DFT results

TiIn [P4/mmm] by optB88-vdW => mean density of states in a window of roughly ±0.2 eV centred on EF 0.833 states/eV per atom, mean Fermi velocity ⟨vF⟩ 3.526 10⁵ m/s, Drude plasma energy ħω_p averaged over directions 4.072 eV, Drude plasma frequency for light polarized in the basal plane 4.401 eV, c-axis Drude plasma frequency 3.319 eV, (ρλ)_avg over directions 11.84 10⁻¹⁶ Ω m²
Ge2As2O [Cmc21] by r2SCAN0+SOC => calculated electronic band gap 2.26 eV
SrMg2Pt [R3m] by r2SCAN+SOC => mean density of states in a window of roughly ±0.2 eV centred on EF 0.520 states/eV per atom, mean Fermi velocity ⟨vF⟩ 5.832 10⁵ m/s
KICl [Cm] by HISS (remark: doubtful) => orientationally averaged effective hole mass (harmonic average) 1.304 m₀
Al2BAs2Sb [Imm2], on the lattice of Ga2BAs2Sb by HISS+SOC => calculated direct band gap 2.320 eV
TiWCu [P4/nmm] by r2SCAN => ΔEf -0.13 eV atom⁻¹
Cs3Au2Cl [P4/mmm] by r2SCAN => volume per atom 37.9 Å³ per atom
BaNbRhAs2 [I-4m2] by MACE-MPA-0 (machine-learned potential) => ΔEf -0.79 eV atom⁻¹
YFeB2O6 [R-3] by PBEsol (remark: not the ground state) => ΔEf -2.47 eV atom⁻¹
paramontroseite VO2 [Pnma], +2% biaxial strain in the (001) plane, other dimensions held by HSE06 (remark: doubtful) => calculated electronic band gap 1.20 eV [measured: unstrained VO2 (P21/c): band gap 0.6 eV]
ScAsO3 [R3m] by PBEsol => static refractive index n(0) averaged over directions 2.021, Δn (ne − no) -0.137
Cd5MgS5Se [P3m1] by PBEsol (remark: without LO-TO splitting) => top zone-centre optical mode 362 cm^-1
ScZrCo2 [Cmmm] by PBEsol => mean density of states in a window of roughly ±0.4 eV centred on EF 0.761 states/eV per atom, spin polarisation in the vicinity of the Fermi level 5.79 %, ω_max(Γ) of the simulation cell 283.5 cm^-1, maximum local spin moment 0.644 μB
Cd2CoSn [P63/mmc] by MACE-MPA-0 (machine-learned potential) => volume per atom 19.0 Å³ per atom
WMoAl10 [P312] by PBEsol => lowest zone-centre optic mode frequency (negative when imaginary) 129.4 cm^-1, ab-plane electron-phonon resistivity at room temperature 10.75 μΩ·cm, ρph(300 K) along c 16.27 μΩ·cm, electron-phonon coupling constant λ 0.164, electronic mean free path ℓ at room temperature 21.54 nm
stannite-type Cu2MnGeSe4 by PBEsol => bulk modulus B0 67 GPa